DFT results

## CClAs (I4mm, No. 107)
rVV10 results
remark: doubtful
hole effective mass (harmonic mean over directions): 1.215 mₑ

## P4SO6 (P21/c)
LDA results
hole effective mass (harmonic mean over directions): 1.057 mₑ

## Cu2ZnZrSe4 (I-42m)
r²SCAN results
remark: doubtful
hole effective mass (harmonic mean over directions): 1.896 mₑ

## InCuMg2S4 (I-42m, No. 121)
r²SCAN results
remark: doubtful
hole effective mass (harmonic mean over directions): 0.821 mₑ

## orthorhombic BaSi2, under biaxial strain of -0.75% in the (010) plane
GGA-PBEsol results
hole effective mass (harmonic mean over directions): 0.448 mₑ
strain energy per atom: 0.663 meV per atom
average in-plane normal stress (+ tensile, − compressive): -0.503 GPa

## Zn2CdMg2Se5 (I-4m2, No. 119)
TASK results
hole effective mass (harmonic mean over directions): 0.586 mₑ

## YBrClI (P-1, No. 2), +1% [010] uniaxial strain, lateral dimensions fixed
r2SCAN+D3(BJ) results
hole effective mass (harmonic mean over directions): 3.761 mₑ
strain energy per atom: 0.677 meV per atom
uniaxial stress σ (positive in tension): 0.709 GPa

## Al8GaInAs4P6 (Pm, No. 6), biaxially strained by +1.5% in the (001) plane, cell otherwise fixed
r²SCAN results
hole effective mass (harmonic mean over directions): 0.295 mₑ
strain energy per atom: 6.077 meV per atom
average in-plane normal stress (+ tensile, − compressive): 2.899 GPa

## CO2 phase III, at p = 0.5 GPa
LDA results
hole effective mass (harmonic mean over directions): 2.967 mₑ

## CsOsF6 (R-3m), +1% uniaxial strain along [1-100]
GGA-PBEsol results
remark: doubtful: two programs disagree under PBEsol
hole effective mass (harmonic mean over directions): 9.053 mₑ

## MgSnS3 (C2/c)
r²SCAN results
remark: doubtful
hole effective mass (harmonic mean over directions): 1.362 mₑ

## NaHSe (Ama2, No. 40)
N12 results
remark: doubtful
hole effective mass (harmonic mean over directions): 1.054 mₑ

## Nb6BaO16 (Amm2, No. 38)
r2SCAN+rVV10 results
remark: doubtful
hole effective mass (harmonic mean over directions): 2.276 mₑ

## alpha-CdP2
vdW-DF-cx results
hole effective mass (harmonic mean over directions): 0.529 mₑ

## Pb3BeS2Se2 (R3m, No. 160)
GGA-PBEsol results
hole effective mass (harmonic mean over directions): 0.568 mₑ

## W4S3Se5 (Pm), -1.6% biaxial strain in the (001) plane
GFN1-xTB (tight binding) results
remark: doubtful: it relaxed to a cell whose proportions differ from the given one's by over 8%
hole effective mass (harmonic mean over directions): 0.834 mₑ
strain energy per atom: 6.413 meV per atom
average in-plane normal stress (+ tensile, − compressive): -3.661 GPa

## RbTe (Pbam, No. 55), +1.6% axial strain in the [100] direction
LDA results
hole effective mass (harmonic mean over directions): 0.552 mₑ
strain energy per atom: 0.618 meV per atom
uniaxial stress σ (positive in tension): 0.349 GPa

## C5H4I2OS2 (C2/c, No. 15)
r2SCAN+D3(BJ) results
hole effective mass (harmonic mean over directions): 0.904 mₑ
G_H: 7.22 GPa
E_VRH: 17.99 GPa
polycrystalline Poisson's ratio ν (Hill average): 0.245

## C10H8BrP3O2 (P21/m)
r2SCAN+D3(BJ) results
hole effective mass (harmonic mean over directions): 3.938 mₑ

## SnSeO (P31)
r²SCAN results
hole effective mass (harmonic mean over directions): 1.368 mₑ
G_H: 10.85 GPa
E_VRH: 28.06 GPa
C11: 30.51 GPa
C12: 15.89 GPa

## CaSbO3 (C2/m, No. 12), in the unit cell of SrSbO3
mTASK results
remark: doubtful
hole effective mass (harmonic mean over directions): 0.987 mₑ

## Zr3Sr4O10 (I4/mmm, No. 139), +2% axial strain in the [100] direction
r²SCAN results
hole effective mass (harmonic mean over directions): 1.462 mₑ
strain energy per atom: 4.584 meV per atom
uniaxial stress σ (positive in tension): 5.006 GPa

## ordered GeS0.25Se0.75 (Pm, No. 6), -1% axial strain in the [010] direction
mBJ results
hole effective mass (harmonic mean over directions): 1.062 mₑ

## HgF2 (Pnma, No. 62)
LDA results
remark: doubtful
hole effective mass (harmonic mean over directions): 4.410 mₑ